{"compound": "CaZnSi", "space_group": "Imma, orthorhombic", "system": "in the CaAlSi lattice", "method": "DFT (PBEsol)", "average nearest-neighbour interatomic distance [Å]": 2.862, "mean distance d_avg of the 6 nearest atoms from the Zn site [Å]": 2.711}
{"compound": "ScY4N5", "space_group": "I4/m, tetragonal", "system": "in the ScIn4N5 lattice", "method": "HSE06 hybrid DFT", "average nearest-neighbour interatomic distance [Å]": 2.258, "mean distance d_avg of the 6 nearest atoms from the Y site [Å]": 2.320}
{"compound": "Ca2Ni3", "space_group": "P-3m1, trigonal", "system": "in the Sr2Ni3 lattice", "method": "r2SCAN meta-GGA", "average nearest-neighbour interatomic distance [Å]": 2.480, "mean first-shell distance at the Ca site [Å]": 2.634}
{"compound": "pyrite-type PbO2", "system": "+3% [110]/[001] shear strain", "method": "r2SCAN meta-GGA", "average nearest-neighbour interatomic distance [Å]": 2.177, "minimum first-shell coordination distance d_min of O [Å]": 2.166, "largest O–ligand distance in the first coordination shell [Å]": 2.219}
{"compound": "ordered Mg0.75Cd0.25O", "space_group": "Imm2, orthorhombic", "system": "in the Mg3ZnO4 lattice", "method": "r2SCAN meta-GGA", "average nearest-neighbour interatomic distance [Å]": 1.977, "mean distance d_avg of the 5 nearest atoms from the Cd site [Å]": 2.152}
{"compound": "Sc2TiN", "space_group": "Immm", "system": "on the lattice of Sc2ZrN", "method": "r2SCAN meta-GGA", "average nearest-neighbour interatomic distance [Å]": 2.219, "mean distance d_avg of the 2 nearest atoms from the Ti site [Å]": 2.238}
{"compound": "VWO5", "space_group": "Amm2, orthorhombic", "system": "in the RuWO5 lattice", "method": "r2SCAN meta-GGA", "average nearest-neighbour interatomic distance [Å]": 1.883, "mean distance d_avg of the 6 nearest atoms from the V site [Å]": 1.965}
{"compound": "BaSrPt2O6", "space_group": "Amm2, orthorhombic", "system": "in the BaCaPt2O6 lattice", "method": "r2SCAN meta-GGA", "average nearest-neighbour interatomic distance [Å]": 2.126, "mean distance d_avg of the 8 nearest atoms from the Sr site [Å]": 2.539}